Computed values

Calculations on Al2 N3 Sc1 in #119 with DFT (LDA) yield an electron band mass of 0.46 m_e.

Calculations on B2 N1 P1 in #156 (pressurized to 4.5 GPa) with DFT-PBEsol yield a calculated band gap of 0.00 eV.